First-principles data

* MgGa$_2$SiAs$_4$(102) slab [#121]: r²SCAN+rVV10 ionization potential 5.32 eV
* La$_2$AsF$_2$ [#164]: r²SCAN elastic shear modulus 39 GPa, E 101 GPa